Computed values

Q: What does r2SCAN give for O-substituted wurtzite Al0.83Sc0.17N (anion-site fraction 12.5%) with compensating cation vacancies (cation-site fraction 4.17%) (stress-free, one quasi-random Al38Sc8N42O6 cell) (remark: not checked against measurements)?
A: The a lattice parameter is 3.189 Å and the lattice parameter c is 4.977 Å.

Task: estimate the HSE06 (partly with r2SCAN force constants) + T-matrix and Boltzmann transport result for Mn on C's site in 4H-SiC [P63mc] (4H polytype, quasi-cubic (k) C site, charge +2, 3 unpaired electrons, Mn relaxed off the site, like an interstitial beside a vacancy, no free-carrier scattering, 1e20 defects/cm³, averaged over directions) (remark: the same calculation in r2SCAN missed its lab check on dopants that give free carriers; leaves out scattering by the defect's spin or reorientation; from a small supercell, whose images affect the defect strongly).
Answer: lattice thermal conductivity κ_L at 300 K in the mass-only approximation for defect scattering 255 W m-1 K-1

Task: estimate the r2SCAN result for a single Sn atom inserted into an organosilicate glass network (SiCOH) with a 2:3 ratio of methyl groups to Si atoms (charge 0, mean over cells' lowest sites) (remark: the glass is a bond-switching model).
Answer: Bader charge of Sn 1.07 e and spin moment of the whole cell (N↑ − N↓) 0 μ_B

Task: estimate the HSE06 (relaxed in HSE06) result for O interstitial in 2:1:1 (In:Ga:Zn) amorphous In-Ga-Zn oxide (at a site where it rests at charge 0 as a peroxide ion, with O bonded to In at 2.12 Å, In at 2.22 Å, and O bonded to Zn at 2.01 Å, In at 2.16 Å, Fermi level at the conduction band minimum, against ½O2) (remark: a learned potential made the glass; not checked against measurements, and a related check on crystals missed; one site in one model).
Answer: defect formation energy, q = 0 0.55 eV, defect formation energy, q = -1 0.79 eV and defect formation energy, q = -2 -0.23 eV

Q: What does r2SCAN with a full core hole give for an O atom (neighbours Ga at 1.84 Å (which has 4 O), Ga at 1.85 Å (4 O), In at 2.21 Å (6 O)) in InGaZnO4 (amorphous) (defect-free, quenched sample 8, 1 eV broadening, energy scale calibrated to ZnO's measured peak) (remark: not checked against measurements; a learned potential made the glass)?
A: The O K-edge XAS peak cross-section (1st of 2 peaks) is 1.19 Mb and the X-ray absorption cross-section σ at the 2nd of 2 O K-edge peaks is 0.33 Mb.

Task: estimate the HSE06 result for CrB-type CaSi (remark: not checked against measurements).
Answer: Sharvin conductance per unit area through the (111) plane 0.256 ×10¹⁵ S/m² and average Sharvin conductance per unit area over all plane orientations 0.228 ×10¹⁵ S/m²

Task: estimate the r2SCAN+rVV10 on rescaled PBEsol geometries result for the [11-2]-oriented open step on the nitrogen-terminated (111) face of N1 Ti1 [Fm-3m, cubic] (unreconstructed, one layer high, from the vicinal (153) surface with terraces 4.5 Å wide, lowest-energy edge termination in PBEsol at midway chemical potentials, whose least coordinated atom is N with 3 neighbours, with 1 fewer N atom per period than the crystal and its terraces would have) (remark: this method missed its lab check; the unreconstructed terrace may be unstable against steps).
Answer: step formation energy per period at chemical potentials midway between the elemental limits -503 meV, step energy per unit length at chemical potentials midway between the pure-element limits -96.9 meV/Å, step energy per repeat unit under Ti-rich conditions (Δμ_Ti = 0 relative to elemental Ti) -2548 meV and step energy per repeat unit under N-rich conditions (Δμ_N = 0 relative to elemental N) 1543 meV

Task: estimate the r2SCAN on r2SCAN+rVV10 geometries result for a surface O atom (bonded to Si, and to Zr of the adsorbate; 0.4 Å below the adsorbate-free surface's top heavy atom) beside the adsorbed product of the step Zr-O-H* + Hf(NMe2)4 → Zr-O-Hf(NMe2)3* + HNMe2 (earlier: ZrCl4 binds at O-H and loses Cl as HCl, then H2O replaces the grafted group's Cl with OH, releasing HCl (three times)) on α-cristobalite SiO2(101) surface with 4.9 single silanol groups per nm² (coverage 0.61 per nm²) (remark: the product may have lower forms).
Answer: ground-state q_Bader(O) -1.48 e and Bader charge of O with the core hole (hole charge included) -0.85 e

Q: What does r2SCAN+rVV10 give for the reaction [CH3S]* + Ru(tmm)(CO)3 → [CH3S]Ru(tmm)(CO)2* + CO (Ru(tmm)(CO)3 = tricarbonyl(trimethylenemethane)ruthenium) at a full inhibitor layer of methanethiol (bound by MeSH → CH3S* + ½ H2; 6.1 per nm²) on bare Cu(111) (1.48 nm² cell) (remark: an unconfirmed saddle)?
A: The length of the reacting Ru–S bond in the transition-state structure is 3.29 Å and the length of the reacting Ru–C bond in the transition-state structure is 2.81 Å.

Q: What does PW6B95-D3(BJ)//ωB97X-D3(BJ) give for the gas-phase reaction MoOF4 + HOSiH2OSiH2OH → MoO(OSiH2OSiH2OH)F3 + HF (second reactant: a molecular model of a pair of neighbouring silanols; surface modeled: silica) (remark: not checked against measurements; a proton relay through the neighboring OH wasn't searched, and can be far lower)?
A: The enthalpy barrier at 298 K with respect to the free reactants on the singlet potential energy surface is -1.7 kJ/mol.

Q: What does r2SCAN+rVV10 give for the reaction butanal → C4H7O* + H* (as an enolate) on a-MoO3 with 4.1 OH/nm² (Mo native oxide model) (1.46 nm² cell) (remark: not checked against measurements; one patch of a glass that a learned potential made)?
A: The reaction energy with the products still adsorbed, referenced to the separated reactants is -0.59 eV.

Q: What does PBE0-D3(BJ)/SMD//B3LYP-D4 with no outer waters give for the reaction [Hf(OH)4(H2O)2] + C2H2O4 ⇌ [Hf(C2O4)(OH)2(H2O)3] + H2O in aqueous solution (ligand, in any protonation state: oxalate) (remark: not checked against measurements, and ωB97M-V/SMD's mean absolute error on binding constants is 8.1 log units)?
A: The logarithmic equilibrium constant log K at 25 °C is 14.5.

Q: What does harmonic transition-state theory on rev-vdW-DF2 give for the step TiH(CH3)Cl2* + H* → Ti(CH3)Cl2* + H2* on the Al-terminated γ-TiAl(110) surface (remark: this method missed its lab check on barriers; the saddle is only one stage's, and another may be higher; DFT didn't follow the whole path)?
A: The log10 of the forward rate constant in s⁻¹ at 200 °C, per site at unit coverages is -2.7, the log10 of the forward rate constant in s⁻¹ at 300 °C, per site at unit coverages is 0.2, the log10 of the forward rate constant in s⁻¹ at 400 °C, per site at unit coverages is 2.2 and the log10(k_rev/s⁻¹) at 300 °C, per site at unit coverages is 5.8.

Task: estimate the r2SCAN + defect scattering theory result for chlorine in an interstitial position in Al1 Zr1 [Cmcm, orthorhombic] (remark: not checked against measurements).
Answer: isotropic average of the dilute-limit defect resistivity per at.% 26.6 μΩ cm per at.%, residual resistivity increase per at.% of defects along [100], dilute limit 11.2 μΩ cm per at.%, b-axis residual resistivity per atomic percent in the dilute limit 35.2 μΩ cm per at.% and Δρ_0,c per at.% in the dilute limit 33.6 μΩ cm per at.%

Q: What does PBEsol give for polar orthorhombic (Pca21) HfO2 ((101) film at -1% biaxial strain, single domain, axis 1 the long one and 3 along the polarization as counted from fluorite) (remark: not checked against measurements)?
A: The piezoelectric strain coefficient d33,f of a clamped thin film, normal to the film plane is -4.07 pm/V.

Q: What does r2SCAN+rVV10 give for ZrO2 with the monoclinic P21/c structure and dual cation substitution by Al (12.5%) and Ta (12.5%) (stress-free, one quasi-random Zr24Al4Ta4O64 cell)?
A: The effective coordination number around Al is 5.2, the mean Al bond length is 1.926 Å, the effective coordination number around Zr is 6.5, the mean Zr bond length is 2.127 Å, the effective coordination number around Ta is 6.3 and the mean Ta bond length is 2.028 Å.